First-principles data

| formula | space group | system | theory | formation energy from the elements [eV atom⁻¹] |
|---|---|---|---|---|
| Nb₆AlGa | P4̄m2 | m/n superlattice, m = 2, n = 2 | PET-MAD-S 1.6 (machine-learned potential) | -0.24 |